DFT results

formula; symmetry; system; method; remark; result
ordered Hf0.5Zr0.5O2; Pc; H–C defect pair (H_i–C_O), O position, neighbour shell 1 Hf + 2 Zr averaging 2.11 Å, spin moment 0 μB at q = +1, 1 μB at q = 0; r²SCAN; "a lower electronic state was found; one charge is never the lowest (negative U); the host also self-traps holes; such energies were too low in their lab check"; vertical photoluminescence energy for hole capture at charge 0 0.13 eV
aqueous Hf-O scission with F⁻ as the etching species (Hf(OH)3-OHf(OH)3 cluster for HfO2); -; 6 extra explicit H2O, [etchant] = 1 M, incoming ligand coordinates to the metal first; B3LYP-D4/C-PCM; "this method missed its lab check; the metal has fewer neighbors than in many solids, so may react far more easily than its film; the metal may hold too few waters; ωB97M-V's barriers on metals are below measured ones; forms with a further bridge, which can be much lower, were left out"; free energy difference at 25 °C between the two points that fix the ωB97M-V barrier (upper minus lower) 58.5 kJ/mol
monoclinic ZrO2; P2_1/c; C–Al defect pair (C_O–Al_Zr), lowest-energy configuration for each charge state; HSE06; not checked against measurements; "lowest diagonal component of the elastic dipole tensor in its principal axes, for charge state +1 and a Fermi level at the valence band edge (positive if it swells the crystal) -7.9 eV; elastic dipole P_mid (intermediate eigenvalue, positive for outward expansion of the crystal), charge +1, E_F = VBM -2.4 eV; largest eigenvalue of the defect force-dipole tensor at charge +1, with the Fermi level at the valence band edge (positive when the defect expands the lattice) 8.1 eV"
Al_Ti in a-TiSi; -; averaged over the different sites; RPBE on r2SCAN geometries; "not checked against measurements; a learned potential made the glass; only 2 sites gave a value; sites were chosen for an easy hop of the host's atom"; vacancy-hop activation energy relative to Ti self-diffusion (migration barrier difference minus binding energy) -0.40 eV
Al-P bond oxidation in an aqueous medium with Br2 as the oxidizing agent (AlP represented by an AlCl2(H2O)-PH2 cluster); -; 3 additional explicit water molecules, 1 M etchant, stepwise oxidation; ωB97M-V/SMD//B3LYP-D4; "this method missed its lab check; includes the metal's uptake of water; the metal may hold too few waters"; "Gibbs energy change ΔG for forming the prereaction complex from the separated reactants at 25 °C -2.8 kJ/mol; Gibbs energy of the intermediate relative to the separated reactants (with the bond whole and no new group other than water on the metal after the oxidant has split, 25 °C) -248.6 kJ/mol; Gibbs free energy change ΔG on going from the separated reactants to the second TS (Al–P scission) at 25 °C -247.7 kJ/mol; relative free energy of the product complex (PC) at 25 °C, with the sum of the isolated reactants set to zero -274.7 kJ/mol"
hydroxylated monoclinic HfO2(001), with 7.6 bridging OH per nm²; -; "surface Hf atom (bonded to 6 O, and to F of the adsorbate; 1.2 Å below the adsorbate-free surface's top heavy atom) beside intact adsorbed BF3, coverage 0.95 per nm²"; r2SCAN on r2SCAN+rVV10 geometries; -; "Hf Bader charge (ground state) 2.67 e; Bader charge of Hf with the core hole (hole charge included) 2.82 e"
V2N; P-31m; Os-on-N substitution (Os_N), most favorable crystallographically distinct site, rich conditions limited only by the pure elements or spontaneous vacancies, no other intermetallics or compounds included; r²SCAN; not checked against measurements; "dissolution energy of Os from bulk Os (V-rich) 3.86 eV; dissolution energy of Os from bulk Os (N-rich) 7.15 eV"
pristine Rh(111); -; ordered monolayer of the amine C4H11N (R-NH2 → RNH2*, R = butyl), coverage 4.02 molecules nm⁻², 1 per surface cell; r2SCAN+rVV10 on rev-vdW-DF2 geometries; not checked against measurements; "energy of reaction per attached molecule starting from the unfunctionalised substrate and the gas (negative if downhill) -1.51 eV; work function of the bare surface 5.24 eV"